Simulation summary

1. bulk solid phase of NiCl₂ in R-3m, etch reaction NiCl2(s) + 2 HCOOH(g) → Ni(HCOO)2(g) + 2 HCl(g): rev-vdW-DF2//r2SCAN+rVV10 (remark: only r2SCAN+rVV10 has a lab check's verdict; another spin state is close in energy) overall reaction energy per atom removed 2.71 eV